DFT results

orthorhombic InBeN (indium beryllium nitride) in Cmce, (001) face, d$_{slab}$ = 7.5 Å | r²SCAN (remark: doubtful: it includes the strain energy of another functional's geometry) | surface energy: 1.55 J/m2
CuGaSSe in Cc, (010) surface, 3.8 Å film | GGA-PBEsol | surface energy: 0.38 J/m2
(110) cubic Au-In compound AuIn$_2$ surface in Fm$\bar{3}$m, d$_{slab}$ = 4.7 Å | PET-OMAD-S (machine-learned potential) | surface energy: 0.67 J/m2
tetragonal SrAg$_2$Si$_2$ (strontium silver silicide) in I4/mmm, (100) face, d$_{slab}$ = 8.8 Å | GGA-PBE | surface energy: 0.92 J/m2
(110) L10 FeNi surface in P4/mmm, d$_{slab}$ = 7.0 Å | AM05 (remark: doubtful: it includes the strain energy of another functional's geometry) | surface energy: 3.12 J/m2
(11$\bar{2}$0) trigonal Mg$_3$STe$_2$ surface in P$\bar{3}$m1, d$_{slab}$ = 8.0 Å | GGA-PBEsol | surface energy: 0.52 J/m2
(010) monoclinic GeO$_4$Si surface in P2$_1$/c, d$_{slab}$ = 8.7 Å | GGA-PBEsol (remark: doubtful: it includes the strain energy of another functional's geometry) | surface energy: 1.21 J/m2
(100) orthorhombic W-Ta compound WTa surface in Cmmm, d$_{slab}$ = 12.8 Å | GGA-PBE (remark: doubtful: it includes the strain energy of another functional's geometry) | surface energy: 3.44 J/m2
ZrTi2O in Cmmm, (100) surface, 9.3 Å film | PET-OMAD-S (machine-learned potential) | surface energy: 1.68 J/m2
(11$\bar{2}$0) trigonal CHfNNb surface in P3m1, d$_{slab}$ = 7.7 Å | GGA-PBE (remark: doubtful: it includes the strain energy of another functional's geometry) | surface energy: 3.15 J/m2
low cristobalite (O$_2$Si), (001) face, d$_{slab}$ = 8.8 Å | r²SCAN+D4 (remark: doubtful: it includes the strain energy of another functional's geometry) | surface energy: 2.26 J/m2; vs lab value: O2Si (phase not stated): mean surface energy 0.287 J/m² (surface free energy in vacuo)
(001) rocksalt BiSc surface in Fm$\bar{3}$m, d$_{slab}$ = 14.9 Å | vdW-DF-cx | surface energy: 0.70 J/m2
(11$\bar{2}$0) trigonal AsIn$_2$P surface in P3m1, d$_{slab}$ = 8.6 Å | GGA-PBE | surface energy: 0.43 J/m2
TiSi in Cmmm, (010) surface, 16.4 Å film | GGA-PBE (remark: doubtful: it includes the strain energy of another functional's geometry) | surface energy: 1.13 J/m2
Sn2PbSi in P21/m, (010) surface, 8.9 Å film | PET-MAD-S 1.6 (machine-learned potential) | surface energy: 0.71 J/m2
tetragonal CoNiSi$_4$ (cobalt nickel silicide) in P4/mmm, (101) face, d$_{slab}$ = 12.3 Å | GGA-PBE (remark: doubtful: it includes the strain energy of another functional's geometry) | surface energy: 1.31 J/m2